Computed values

Within HSE06 on r2SCAN geometries, an O atom (bonded to 3 In and 1 Ga; 2.89 Å from the defect) at interstitial H (charge +1; as a hydroxyl; nearest metals Ga at 2.6 Å, In at 2.7 Å, In at 2.8 Å, In at 2.8 Å and Ga at 3.1 Å) in a-InGaO (In:Ga = 2:1) (remark: such values missed their lab check; a learned potential made the glass; the sign means little, as η is near 1) is found to have a quadrupole coupling C_Q of ¹⁷O of -2.46 MHz. An O atom (bonded to 3 Ga at 1.82 to 2.00 Å) in amorphous Ga-Zn oxide (Ga:Zn = 2:1) (defect-free, quenched sample 8) was studied in r2SCAN (remark: such values missed their lab check; a learned potential made the glass; the sign means little, as η is near 1), where its quadrupole coupling C_Q of ¹⁷O equals 4.73 MHz and its field-gradient asymmetry η equals 0.97. Within LAK on r2SCAN geometries, an O atom (bonded to 1 In and 2 Ga; 2.95 Å from the defect) at interstitial H (charge -1; as H on metal; nearest metals In at 1.7 Å, Ga at 2.3 Å, Ga at 2.7 Å, Ga at 2.9 Å and Ga at 3.0 Å) in a-InGaO (In:Ga = 1:5) (remark: such values missed their lab check; a learned potential made the glass; usually not the lowest form at this charge; includes a lasting rearrangement of the glass; the sign means little, as η is near 1) is found to have a quadrupole coupling C_Q of ¹⁷O of 5.55 MHz. An O atom (bonded to 3 In; 3.79 Å from the defect) at an O vacancy (charge 0; the missing O was bonded to 3 In and 1 Ga; nearest metals Ga at 1.6 Å, In at 2.0 Å, In at 2.6 Å, In at 2.6 Å and In at 3.6 Å) in a-In–Ga–Zn–O with cation ratio In:Ga:Zn = 3:2:1 was studied in r2SCAN (remark: such values missed their lab check; a learned potential made the glass), where its quadrupole coupling C_Q of ¹⁷O equals 5.42 MHz and its field-gradient asymmetry η equals 0.22. Within r2SCAN, an O atom (bonded to 4 Zn at 1.96 to 2.05 Å) (the higher in coupling of 2 such) in a-GaZnO (Ga:Zn = 1:5) (quenched sample no. 6, free of defects) (remark: such values missed their lab check; a learned potential made the glass) is found to have a quadrupole coupling C_Q of ¹⁷O of -2.00 MHz and a field-gradient asymmetry η of 0.78. An O atom (bonded to 1 In, 1 Ga and 1 Zn; 2.81 Å from the defect) at an O vacancy holding two H (charge +2; as one H on metal and a hydroxyl; the missing O was bonded to 3 Ga and 1 Zn; nearest metals Ga at 1.8 Å, Ga at 2.0 Å, Ga at 2.4 Å, Zn at 2.7 Å and Ga at 3.5 Å) in a-In–Ga–Zn–O with cation ratio In:Ga:Zn = 1:4:1 was studied in r2SCAN (remark: such values missed their lab check; a learned potential made the glass), where its quadrupole coupling C_Q of ¹⁷O equals 5.18 MHz and its field-gradient asymmetry η equals 0.61. Within r2SCAN, an O atom (bonded to 2 In and 1 Ga at 1.83 to 2.26 Å) in a-InGaO (In:Ga = 1:2) (quenched sample no. 4, free of defects) (remark: such values missed their lab check; a learned potential made the glass) is found to have a quadrupole coupling C_Q of ¹⁷O of 6.37 MHz and a field-gradient asymmetry η of 0.24. An O atom (bonded to 1 In, 2 Ga and 1 Zn; 3.70 Å from the defect) at interstitial H (charge -1; as a hydroxyl; nearest metals Ga at 2.4 Å, Ga at 2.5 Å, In at 2.6 Å, In at 2.7 Å and Zn at 3.2 Å) in amorphous In-Ga-Zn oxide (In:Ga:Zn = 3:1:2) was studied in r2SCAN (remark: such values missed their lab check; a learned potential made the glass; it may ionize in a larger cell; metals trap two of the electrons, and in HSE06 such forms are almost never as stable as charge +1), where its quadrupole coupling C_Q of ¹⁷O equals -2.79 MHz and its field-gradient asymmetry η equals 0.80. Within r2SCAN, an O atom (bonded to 3 Ga; 3.97 Å from the defect) at an O vacancy holding one H (charge +1; as H on metal; the missing O was bonded to 3 Ga; nearest metals Ga at 1.7 Å, Ga at 1.9 Å, Ga at 2.3 Å, Ga at 3.0 Å and Ga at 3.7 Å) in amorphous Ga2O3 (remark: such values missed their lab check; a learned potential made the glass) is found to have a quadrupole coupling C_Q of ¹⁷O of 5.50 MHz and a field-gradient asymmetry η of 0.27. An O atom (bonded to 2 Ga and 1 Zn; 3.32 Å from the defect) at an O vacancy with one H 2.0 Å away (charge -1; as H on metal; the missing O was bonded to 1 In and 2 Ga; the metals nearest to the vacant site are In at 1.5 Å, Ga at 2.0 Å, Ga at 2.6 Å, Zn at 3.3 Å and Ga at 3.4 Å) in a-In–Ga–Zn–O with cation ratio In:Ga:Zn = 2:3:1 was studied in r2SCAN (remark: such values missed their lab check; a learned potential made the glass; it may ionize in a larger cell; metals trap two of the electrons, and in HSE06 such forms are almost never as stable as charge +1), where its quadrupole coupling C_Q of ¹⁷O equals 5.41 MHz and its field-gradient asymmetry η equals 0.44. Within r2SCAN, an O atom (bonded to 2 In, 1 Ga and 1 Zn; to 2 In and 2 Ga without the defect; 2.42 Å from the defect) at an O vacancy (charge 0; the missing O was bonded to 1 In and 2 Zn; nearest metals Zn at 1.6 Å, In at 1.6 Å, Zn at 1.9 Å, Ga at 3.4 Å and Ga at 3.6 Å) in a-In–Ga–Zn–O with cation ratio In:Ga:Zn = 1:2:1 (remark: such values missed their lab check; a learned potential made the glass) is found to have a quadrupole coupling C_Q of ¹⁷O of 3.20 MHz and a field-gradient asymmetry η of 0.58. Within r2SCAN, an O atom (bonded to 2 Ga and 2 Zn; 3.95 Å from the defect) at interstitial H (charge -1; as a hydroxyl; nearest metals Ga at 2.3 Å, Zn at 2.4 Å, Ga at 2.6 Å, Ga at 3.1 Å and Zn at 3.2 Å) in a-GaZnO (Ga:Zn = 5:1) (remark: such values missed their lab check; a learned potential made the glass; metals trap two of the electrons) is found to have a quadrupole coupling C_Q of ¹⁷O of -3.40 MHz and a field-gradient asymmetry η of 0.79.